Simulation summary

When C-site vanadium in 3C-silicon carbide (space group F-43m) (charge state +1, 2 unpaired electrons, off-site V resembling a vacancy-interstitial pair, free-carrier scattering neglected, defect concentration 1 × 10²⁰ cm⁻³) is calculated with HSE06 (partly with r²SCAN force constants) + T-matrix and Boltzmann transport (remark: the same calculation in r2SCAN missed its lab check on dopants that give free carriers; the defect's scattering is probably a little low; leaves out scattering by the defect's spin or reorientation; may not be converged in the phonon mesh), the lattice thermal conductivity κL at 300 K for a boundary mean free path of 20 nm is 25.8 W/mK, the lattice thermal conductivity κL at 300 K for a boundary mean free path of 100 nm is 47.6 W/mK and the lattice thermal conductivity κL at 300 K for a boundary mean free path of 1000 nm is 68.5 W/mK.